crystal; system; theory; remark; result
α-cristobalite SiO2(101) surface with 4.9 single silanol groups per nm²; "O atom (in C4H13N2O3Si; bonded to 2 O) of the adsorbed product of the step O-SiH(NMe2)2* + O3 → O-Si(NMe2)2(OOOH)* (earlier: SiH(NMe2)3 binds at O-H and loses NMe2 as HNMe2), adsorption density 0.61 nm⁻²"; r2SCAN ΔSCF on r2SCAN+rVV10 geometries; "its lab check passed, but had no case like this; the product may have lower forms"; O 1s initial-state shift vs. the substrate line 3.32 eV
hydroxylated hexagonal La2O3(0001), with 10.0 OH per nm²; "O atom (bonded to H and C, and to La of the surface; donating an H bond to O) of intact adsorbed acetylacetone (enol), coverage 0.83 per nm²"; r2SCAN ΔSCF on r2SCAN+rVV10 geometries; "not checked against measurements; one of several forms of this termination; the surface is metastable, as it has a lower form; at best metastable, as a reacted form is lower; a bond of the surface opens"; initial-state part of the O 1s shift (relative to O bonded to H and C in gaseous Hacac) -1.78 eV
bare cubic TaN(100), distorted; "O atom (bonded to C and Ti, and to Ta of the surface; one of 4 alike) of intact adsorbed Ti(OiPr)4, coverage 0.65 per nm²"; r2SCAN ΔSCF on r2SCAN+rVV10 geometries; "not checked against measurements; the thin slab distorts; the surface is metastable, as it has a lower form; the slab is probably too thin, so it may be 0.4 eV off"; initial-state part of the O 1s shift (relative to O bonded to C and Ti in gaseous Ti(OiPr)4, after adding the adsorbate-free surface's work function) 0.91 eV
fluorinated bixbyite Y2O3(111) surface (3.1 bridging F/nm²); "O atom (in ClMoO2; bonded to Mo, and to Y of the surface) of reacted MoO2Cl2 (split into ClMoO2 (on O and Y) and Cl (on Y)), adsorption density 0.52 nm⁻²"; r2SCAN ΔSCF on r2SCAN+rVV10 geometries; "its lab check passed, but had no case like this; other products may be lower"; O 1s initial-state shift vs. the substrate line 2.43 eV
monoclinic HfO2; copper in an interstitial position complexed with hafnium-site silicon, charge +3, atom: O with 1 Cu at 1.82 Å, 1 Si at 1.86 Å and 2 Hf at 2.43 to 2.52 Å, 1.8 Å from the defect; r2SCAN ΔSCF; such values missed their lab check; initial-state O 1s binding-energy shift with respect to the corresponding site in the pristine crystal 2.37 eV
hydroxylated anatase TiO2(001) slab with 4.7 terminally bound OH per nm² of surface; "O atom (in C6H18N3O3Ti; bonded to 2 O) of the adsorbed product of the step O-Ti(NMe2)3* + O3 → O-Ti(NMe2)2(NMeCH2-OOOH)* (earlier: Ti(NMe2)4 binds at O-H and loses NMe2 as HNMe2), adsorption density 0.78 nm⁻²"; r2SCAN ΔSCF on r2SCAN+rVV10 geometries; "its lab check passed, but had no case like this; the real surface's full reconstruction is left out; the product may have lower forms"; O 1s initial-state shift vs. the substrate line 3.21 eV
hydroxylated (-111) face of monoclinic-phase ZrO2 bearing 4.5 bridging OH groups per square nanometer; "O atom (in CH3O3S; bonded to S, and to Zr of the surface; one of 3 alike) of the adsorbed product of the step OH* + MeSO3H → O3SMe* + H2O, adsorption density 0.75 nm⁻²"; r2SCAN ΔSCF on r2SCAN+rVV10 geometries; "not checked against measurements; the product may have lower forms"; initial-state part of the O 1s shift (relative to O bonded to S in gaseous MeSO3H) 0.36 eV
model 2 of the amorphous SiO2/amorphous InGaZnO4 heterostructure; "O atom (bonded to 1 H at 0.97 Å, 1 Ga at 1.99 Å, 1 Zn at 2.17 Å and 1 In at 2.20 Å; bonded to the added H; 3.2 Å into the amorphous InGaZnO4 from the interface) at Cu on Ga's site with added H (charge 0; spin moment 1 μB; 3.6 Å into the amorphous InGaZnO4 from the interface) in a stack"; PBEsol ΔSCF on HSE06 geometries; "atoms' shifts narrowly missed their lab check; one small model of the interface; a lower structure may be missing"; "O 1s initial-state shift referenced to the same atom without the defect 1.43 eV; final-state term of ΔEB(O 1s) relative to the same atom in the defect-free model 0.52 eV"